Simulation summary

formula, space group, case, functional, work function [eV]
TaVB4, P6/mmm, "(11-20) surface, 6.1 Å film", optB88-vdW, 5.25